Computed values

AgTlS<sub>2</sub> (C2/m) was studied in HSE (remark: doubtful: this method may have relaxed the cell to another structure than the given one), where its calculated band gap equals 0.68 eV. Measurements on AgTlS2 (phase not stated) find a band gap of 1.1 eV.
Selenium incorporated on the bromine sublattice (Se<sub>Br</sub>) (site 1 of 3) in K<sub>2</sub>CuBr<sub>3</sub> (Pnma) (1 in 24) was studied in LDA (remark: doubtful: it includes the strain energy of another functional's geometry), where its substitution energy equals 2.70 eV.
Within HSE, a (110)-oriented ScAuCuGa surface (F-43m) (11.2 Å film) is found to have a work function of 4.05 eV.
HfTiVS<sub>4</sub>Te<sub>2</sub> (Cm) was studied in r2SCAN+D3(BJ), where its mean distance from Hf to its 3 nearest neighbours equals 2.423 Å and its mean distance from Ti to its 3 nearest neighbours equals 2.333 Å.
A neutral vacancy on the yttrium sublattice (V<sub>Y</sub>) in YPtZnAl<sub>2</sub> (I4mm) (25-atom cell) was studied in HSE, where its density of states within about 0.4 eV of the Fermi level equals 0.409 states/eV per atom.
A neutral vacancy on the tantalum sublattice (V<sub>Ta</sub>) in ScTaAl<sub>4</sub> (F-43m) (24-atom cell) was studied in OFR2 (remark: doubtful), where its density of states within about 0.4 eV of the Fermi level equals 0.275 states/eV per atom.
a (100)-oriented Co<sub>3</sub>NiCu<sub>3</sub> surface (I4mm) (6.2 Å film) was studied in GGA-PBEsol, where its density of states within about 0.2 eV of the Fermi level equals 0.981 states/eV per atom, its spin polarisation near the Fermi level equals -61.38 % and its largest spin moment on one atom equals 1.859 μB.
Within r2SCAN+D3(BJ)-ATM, neutral interstitial potassium (K<sub>i</sub>) in CsKCdSn (Amm2) (32-atom cell) is found to have a calculated widest gap near the Fermi level of 0.379 eV and a calculated gap between filled and empty levels of 0.000 eV.
A neutral Fe-on-Rh antisite (site 2 of 5) in CrFeRh14 (P4/mmm) (32-atom cell, from the pure elements) was studied in GGA-PBEsol, where its formation energy equals -0.25 eV.
TiMnTe8 (P422) was studied in rev-vdW-DF2, where its magnetic moment equals 0.23 μB per atom.
Within DD-r2SCANH, a neutral vacancy on the potassium sublattice (V<sub>K</sub>) (site 1 of 2) in KSe (dipotassium diselenide) (P-62m) (36-atom cell) (remark: doubtful) is found to have a net spin moment of the cell of 1 μB.
The (11-20) surface of SrNiGe2 (R-3m) (4.0 Å film) was studied in GGA-PBEsol, where its surface energy equals 1.02 J/m².